First-principles data

Formula & Case & Theory & Remark & BE(Ge 3d5/2) relative to E$_{vac}$ of the surface prior to adsorption (single-line experimental calibration) [eV] & Ge 3d5/2 CLS relative to the substrate component [eV] & ΔBE_initial(Ge 3d5/2) vs. substrate peak [eV] & Relaxation contribution to the Ge 3d5/2 chemical shift with respect to the substrate peak [eV] \\
\hline
pristine p(2×2)-reconstructed Ge(100) with buckled dimers & surface Ge atom (bonded to 3 Ge, and to O of the adsorbate; 0.4 Å below the adsorbate-free surface's top heavy atom) beside the adsorbed product of the step MeOH → OMe* + H* (MeOH dissociates at a bond to H), coverage = 0.78/nm2 & r2SCAN ΔSCF on r2SCAN+rVV10 geometries & a 3p hole stands in for the 3d one; the product may have lower forms & 34.32 & 0.52 & 0.25 & 0.27 \\